- BaPdF4 (I4/mcm): HSE06 computed band gap 3.75 eV
- CuSiTa(110) surface (I4/mmm): r²SCAN work function 4.70 eV